| crystal | symmetry | system | method | remark | result |
|---|---|---|---|---|---|
| WSi3C4 | P3m1, no. 156 | Al at the Si position (site 3 of 6), 16.7% Al doping | DFT-r2SCAN | - | lattice parameter along the a axis 3.108 Å; c-axis lattice parameter 21.40 Å; ⟨d⟩ from the doped site to its 4 NNs 1.990 Å; relative change in volume per atom 2.075 % |
| HfZr intermetallic | P-6m2, no. 187 | Ta at the Hf position, 1 out of 18 | DFT-PBE | doubtful: it includes the strain energy of another functional's geometry | ΔE_sub 0.65 eV |
| Ru2N | R-3m | (11-20) surface, 5.4 Å film | DFT-PBEsol | - | γ_surf 1.31 J/m^2 |
| GaBAsSb | R3m, no. 160 | neutral Ga interstitial, 28-atom supercell | DFT (LDA) | - | calculated width of the largest electronic gap close to E_F 0.533 eV; calculated E_LUMO − E_HOMO 0.000 eV |
| sodium manganese chloride (Na2MnCl4) | Pbam, no. 55 | neutral Cl monovacancy (5-fold site), 28-atom supercell | DFT-PBEsol | - | average outward displacement of the defect's nearest neighbors 0.257 Å; displacement d_max of the most displaced host atom 0.272 Å |
| indium gallium arsenide (InGa3As4) | Cm, no. 8 | (010) slab, 10.4 Å slab | DFT-PBE | - | average nearest-neighbor distance ⟨d_NN⟩ 2.495 Å; film thickness (nucleus to nucleus) 8.971 Å; minimum atomic pair distance r_min 2.435 Å |
| cadmium zinc oxide (CdZnO2) | Cm, no. 8 | - | MACE-MPA-0+D3(BJ) (machine-learned potential) | - | formation enthalpy -1.35 eV/atom |
| HfSSe | P-3m1 | neutral S vacancy, 24-atom cell | PBE0 | - | max. atomic spin moment m_s 0.007 μ_B |